DFT results

Calculations on Nd5Ni6In11 (Cmmm) with PBE yield a formation energy of -0.42 eV atom⁻¹.
With PBE, we obtain for ZrSiO4 (zirconium orthosilicate) (Amm2) a conduction-band effective mass of 0.67 m₀.
Calculations on InNO4 (P3121) with r²SCAN (remark: doubtful) yield a hole effective mass (harmonic mean over directions) of 6.820 m₀.
With LDA, we obtain for NiCoSi4 (C2/m) (-0.8% (001) biaxial strain) an electronic DOS in a window of about ±0.4 eV centered on the Fermi energy of 0.185 states/eV per atom.